First-principles data

DFT (r2SCAN) predicts that tetragonal SrMgSi2P4(100) surface [I-4] (P-terminated, with P and SrMgSi2 beneath) has an E − E_VBM of occupied surface states of 0.27 eV, a bulk CBM minus lowest unoccupied surface-state energy of 0.27 eV and a mean in-plane tensile surface stress of 1.4 N/m.